{"formula": "NiIn2", "sg": "Fm-3m", "xc": "LDA", "remark": "without LO-TO splitting", "maximum zone-center phonon frequency (no LO-TO splitting) [cm-1]": 191}
{"formula": "MgZn2SeTe2", "sg": "#44", "xc": "PET-OMat-S+D3(BJ) (machine-learned potential)", "V/N [Å3/atom]": 27.6}
{"formula": "Ni2AsSb", "sg": "P-6m2", "case": "+3% uniaxial strain along [11-20]", "xc": "MACE-MPA-0 (machine-learned potential)", "strain energy [meV/atom]": 5.453, "uniaxial normal stress (compression negative) [GPa]": 3.655}
{"formula": "NaLi7O4", "sg": "Cm", "xc": "revTPSS", "remark": "doubtful", "hole effective mass (harmonic mean over directions) [m_0]": 3.040}
{"formula": "Br2Cl3F3", "sg": "#8", "case": "-3.6% strain along [010], no Poisson relaxation", "xc": "LDA", "remark": "doubtful: it relaxed to a cell whose proportions differ from the given one's by over 8%", "electron band mass [m_0]": 0.91}
{"formula": "BaMnSb2", "sg": "#139", "case": "(001)-plane biaxial strain: +1%", "xc": "PBE+U", "calculated electronic band gap [eV]": 0.00}
{"formula": "HgBa2CuO4", "sg": "#123", "case": "(001)-plane biaxial strain: +1.5%", "xc": "MACE-MPA-0 (machine-learned potential)", "strain energy [meV/atom]": 3.762, "⟨σ∥⟩ (tension positive) [GPa]": 2.061}
{"formula": "PbTi4C3Ge2", "sg": "#160", "case": "at 6 gigapascals", "xc": "rev-vdW-DF2", "V/N [Å3/atom]": 16.2}
{"formula": "Ta3SnS8", "case": "2D sheet", "xc": "PBEsol", "ΔHf [eV atom⁻¹]": -0.85}
{"formula": "ZrHf2S6", "case": "2D sheet", "xc": "vdW-DF-cx", "hole effective mass (harmonic mean over directions) [m_0]": 0.245}
{"formula": "rhombohedral KNbO3", "sg": "R3m", "case": "+1.6% biaxial strain in the (0001) plane, other dimensions held", "xc": "PBE", "remark": "doubtful", "hole effective mass (harmonic mean over directions) [m_0]": 1.779}
{"formula": "Sc2AlN3", "sg": "#119", "xc": "PBE", "elastic stiffness c33 [GPa]": 198.9, "elastic stiffness c44 [GPa]": 70.78}
{"formula": "Ta3As5", "sg": "#123", "xc": "PBEsol", "V/N [Å3/atom]": 16.7}
{"formula": "CsScCl4", "sg": "#137", "case": "(001)-plane biaxial strain: -1%", "xc": "rev-vdW-DF2", "calculated electronic band gap [eV]": 4.55}
{"formula": "MoSn2S6", "sg": "#148", "xc": "r2SCAN", "remark": "doubtful: it includes the strain energy of another functional's geometry", "ΔHf [eV atom⁻¹]": -0.51}
{"formula": "Eu2HgCd", "sg": "#225", "case": "lattice fixed to that of Eu2HgIn", "xc": "LDA", "remark": "doubtful", "N(E) within ~0.2 eV of EF [states/eV per atom]": 0.673, "spin polarisation in the vicinity of the Fermi level [%]": 2.38}